Computed values

| Compound | Space group | Method | Transverse sound velocity v_t of the polycrystalline aggregate [km s⁻¹] | Debye characteristic temperature from elastic data [K] |
|---|---|---|---|---|
| Sc₃YIn₂Al₃N₉ | P31m | PET-OMAD-S (machine-learned potential) | 4.712 | 703.4 |
| ordered Sn₀.₁₂₅Ge₀.₁₂₅Si₀.₇₅ | Cm | LDA | 4.058 | 483.1 |
| ordered CdSe₀.₂₅S₀.₇₅ | P4̄3m | r2SCAN | 1.832 | 206.9 |
| Sn₃Ge₄C₃ | Cm | MACE-MPA-0 (machine-learned potential) | 2.307 | 291.6 |
| CdIn₂SeS₃ | P1 | MACE-MPA-0+D3(BJ) (machine-learned potential) | 1.953 | 218.2 |
| PdNiZn₂ | Pmmm | PBE | 2.506 | 352.8 |
| Ti₂CN | P4/mmm | r²SCAN+rVV10 | 6.418 | 988.1 |
| ordered Si₀.₆₂₅Ge₀.₃₇₅ | P4̄3m | PET-OMAD-S (machine-learned potential) | 3.642 | 437.2 |
| Sc₄FeCo₃Rh₄ | P2/m | PET-OMat-S (machine-learned potential) | 2.668 | 358.9 |
| TiCo₆Si₂Ge₄ | P6̄m2 | PET-OMat-S (machine-learned potential) | 3.754 | 534.0 |
| Hf₂ZrVN₄ | Cmmm | MACE-MPA-0 (machine-learned potential) | 3.398 | 504.7 |
| Ir₂PdNiSi₃Ge | Pm | MACE-MPA-0 (machine-learned potential) | 2.672 | 366.1 |
| PbGe₂Si₉C₁₂ | P3m1 | PET-MAD-S 1.6 (machine-learned potential) | 5.865 | 860.2 |
| Li₃Ga₂AlSO₅ | P1 | SevenNet-0 (machine-learned potential) | 3.182 | 490.8 |
| Al₂Ga₂Sb₃Bi | Pmm2 | PBEsol | 2.209 | 236.6 |
| Mg₃Cd₃Zn₆Se₄S₈ | Cm | PET-MAD-S 1.6 (machine-learned potential) | 2.321 | 273.4 |
| LaThRu₆B₄ | P6/mmm | PBEsol | 3.137 | 441.2 |
| Cd4TeS3 | P-43m | PBEsol+D3(BJ) | 1.613 | 182.3 |
| D03 TaW₃ | - | PBE | 2.567 | 335.4 |
| ordered Cs₀.₅Rb₀.₅Sn₂Cl₂.₅Br₂.₅ | P1 | PBEsol | 1.546 | 164.5 |
| VMoH | Cm | PBE | 3.318 | 504.1 |
| ordered Ga₀.₂Al₀.₈As₀.₈P₀.₂ | I4̄ | SevenNet-l3i5+D3(BJ) (machine-learned potential) | 2.866 | 340.0 |
| ordered PdTe₀.₂₅Se₀.₂₅S₁.₅ | P1 | PET-MAD-S 1.6 (machine-learned potential) | 1.948 | 231.9 |
| ordered InAs₀.₇₅P₀.₂₅ | P4̄3m | GFN1-xTB (tight binding) | 1.672 | 185.7 |